Simulation summary

## SnLa3Si in Cmmm, (221) surface
r2SCAN results
surface energy per unit area: 0.87 J/m²

## InGaTeS2 in Cmc21
r2SCAN+rVV10 results
atomic volume: 25.4 Å³/atom

## Sb3AsS6 in Pmc21
r2SCAN+rVV10 results
K0: 28 GPa

## Ni6AlSi in P4/mmm, u: 11.7, j: 0.93, double counting: fixed, bands: r2scan, kelvin: 833
r2SCAN+DMFT at 833 K with U = 11.7 eV, J = 0.93 eV and a fixed double counting, paramagnetic results
gap in the paramagnetic DMFT spectral function: 0.0 eV
maximum persistent local magnetic moment along one axis in the paramagnetic state (DMFT): 0.20 μ_B

## ordered Mg0.2Cd0.8S in I-4
a photovoltaic cell's simulation (drift-diffusion, with HSE06's gap and AMSET on r2SCAN+U's bands) results
photovoltaic efficiency η under lamplight: 4.717 %
fill factor under lamp illumination: 83 %
short-circuit current density Jsc normalized to lamp irradiance: 38 mA/W
open-circuit voltage under lamp illumination: 1.47 V

## SrAu2In2 in Pnma
r2SCAN results
calculated band gap: 0.00 eV

## Y2O2Te in I4/mmm
HSE06 results
calculated band gap: 1.67 eV

## Ca3Cs2Br8 in C2/m
HSE06 results
calculated Eg (direct): 5.76 eV